Calculated properties

When the N vacancy in β-Si3N4 (space group P63/m) (3-coordinate N site, mean N–Si bond length 1.73 Å, spin-only moments 1 μB (charge +2) and 0 μB (charge +1)) is calculated with DD-r2SCAN + one-dimensional multiphonon theory with HSE06 coupling (remark: one charge is never the lowest (negative U); from an extrapolated curve; such values missed their lab check badly, and real capture can be far faster), the direct multiphonon hole capture cross-section at 300 K, charge state +1 is 4.4e-21 cm². We ran HSE06 + one-dimensional multiphonon theory on As substituting for O in beta-Ga2O3 (at the O site with 4 Ga neighbors (average distance 2.01 Å), spin moment 0 μB in the +3 charge state and 1 μB in the +2 charge state, with the +2 charge state in a metastable structure) (remark: it has rearranged away from the named sites; one charge is never the lowest (negative U); from an extrapolated curve; other routes probably dominate; such values missed their lab check badly, and real capture can be far faster) and found that its direct MPE electron capture cross section at 300 K (initial charge +3) is 2.3e-16 cm², its direct MPE electron capture cross section at 150 K (initial charge +3) is 4e-17 cm², its direct MPE electron capture cross section at 450 K (initial charge +3) is 5.1e-16 cm², its Cn (300 K, direct multiphonon capture, defect charge q = +3 before capture) is 5.1e-09 cm³/s and its activation energy of the electron capture cross-section near 300 K, charge state +3 is 0.06 eV. When Rh on a lattice site in diamond cubic Si (space group Fd-3m) (N↑ − N↓ equivalent to 1 μB at q = 0 and 0 μB at q = -1) is calculated with HSE06 + one-dimensional multiphonon theory (remark: from an extrapolated curve; such values missed their lab check badly, and real capture can be far faster), the direct MPE electron capture cross section at 300 K (initial charge 0) is 2.3e-15 cm², the direct MPE electron capture cross section at 150 K (initial charge 0) is 3.4e-15 cm², the direct MPE electron capture cross section at 450 K (initial charge 0) is 1.7e-15 cm², the Cn (300 K, direct multiphonon capture, defect charge q = 0 before capture) is 4.8e-08 cm³/s and the activation energy of the electron capture cross-section near 300 K, charge state 0 is -0.02 eV. We ran HISS + one-dimensional multiphonon theory with HSE06 coupling on Tc on Hf's site in monoclinic HfO2 (space group P21/c) (net spin 1 μB at charge -4 and 0 μB at charge -5) (remark: one charge is never the lowest (negative U); the repulsion is overstated; such values missed their lab check badly, and real capture can be far faster) and found that its direct MPE electron capture cross section at 300 K (initial charge -4) is 4.1e-22 cm². We ran r2SCAN + one-dimensional multiphonon theory with HSE06 coupling on vanadium substituting for Si in 4H-SiC (at the k site of Si, total magnetic moment 0 μ_B for q = +1 and 1 μ_B for q = 0) (remark: other routes probably dominate; such values missed their lab check badly, and real capture can be far faster) and found that its direct MPE electron capture cross section at 300 K (initial charge +1) is 9.1e-21 cm². We ran HSE06 + one-dimensional multiphonon theory on Os substituting for Ga in wurtzite GaN (N↑ − N↓ equivalent to 0 μB at q = +1 and 1 μB at q = 0) (remark: other routes probably dominate; such values missed their lab check badly, and real capture can be far faster) and found that its direct MPE electron capture cross section at 300 K (initial charge +1) is 4.3e-15 cm², its direct MPE electron capture cross section at 150 K (initial charge +1) is 7.1e-15 cm², its direct MPE electron capture cross section at 450 K (initial charge +1) is 3.1e-15 cm², its Cn (300 K, direct multiphonon capture, defect charge q = +1 before capture) is 1.1e-07 cm³/s and its activation energy of the electron capture cross-section near 300 K, charge state +1 is -0.02 eV. We ran HSE06 + one-dimensional multiphonon theory on the Ga vacancy adjacent to interstitial H in InGaZnO4 (space group P2/m) (cation-ordered structure, total magnetic moment 1 μB for q = -1 and 0 μB for q = -2) (remark: one charge is never the lowest (negative U); the carrier changes its orbital on the way; from an extrapolated curve; near or past the s-wave limit, so it only shows fast capture; depends on where the coupling is taken; such values missed their lab check badly, and real capture can be far faster) and found that its direct multiphonon hole capture cross-section at 300 K, charge state -2 is 6.1e-14 cm², its direct multiphonon hole capture cross-section at 150 K, charge state -2 is 7.2e-14 cm², its direct multiphonon hole capture cross-section at 450 K, charge state -2 is 6.3e-14 cm², its hole trapping coefficient at 300 K via direct multiphonon emission, trap charge state -2 prior to capture is 5e-07 cm³/s and its apparent activation energy Eσ for hole capture at charge -2, from the cross-section near 300 K is 0.00 eV. We ran HSE06 + one-dimensional multiphonon theory on Se substituting for O in quartz (SiO2) (space group P3221) (spin-polarized, total moment 1 μB at charge state -1 and 0 μB at charge state -2, not the lowest-energy structure but a metastable one at charge state -1) (remark: one charge is never the lowest (negative U); the repulsion is overstated; such values missed their lab check badly, and real capture can be far faster) and found that its direct MPE electron capture cross section at 300 K (initial charge -1) is 3e-24 cm², its direct MPE electron capture cross section at 450 K (initial charge -1) is 4.1e-23 cm², its Cn (300 K, direct multiphonon capture, defect charge q = -1 before capture) is 5e-17 cm³/s and its activation energy of the electron capture cross-section near 300 K, charge state -1 is 0.16 eV. We ran HSE06 + one-dimensional multiphonon theory on the Al vacancy in corundum (Al2O3) (N↑ − N↓ equivalent to 1 μB at q = -2 and 0 μB at q = -3) (remark: the carrier changes its orbital on the way; from an extrapolated curve; near or past the s-wave limit, so it only shows fast capture; depends on where the coupling is taken; such values missed their lab check badly, and real capture can be far faster) and found that its direct multiphonon hole capture cross-section at 300 K, charge state -3 is 7.6e-14 cm², its direct multiphonon hole capture cross-section at 150 K, charge state -3 is 1.3e-13 cm², its direct multiphonon hole capture cross-section at 450 K, charge state -3 is 6.5e-14 cm², its hole trapping coefficient at 300 K via direct multiphonon emission, trap charge state -3 prior to capture is 6.1e-07 cm³/s and its apparent activation energy Eσ for hole capture at charge -3, from the cross-section near 300 K is -0.01 eV.